YAG (yttrium aluminium garnet), point defect Cu_Al, at the 16a Wyckoff position with 6 O nearest neighbours, average distance 1.92 Å; r²SCAN (remark: the spin is unsure); m_loc(Cu), q = 0, PAW-sphere projection 1.01 μB; m_loc(Cu), q = -1, PAW-sphere projection 0.71 μB